initially bare amorphous HfO2 surface modified by 0.8 added HCl per nm², recoil ejection of Cl from the surface, 1.19 nm² slab at 0 K, outermost Cl launched along the outward normal, 1 bond to substrate Hf | r2SCAN (remark: a learned potential made the glass) | length of the Cl-Hf bond anchoring it to the surface prior to recoil 2.38 Å | initial Bader charge of the Cl recoil atom -0.67 e | mean Bader charge on the bonded Hf neighbors before the kick 2.59 e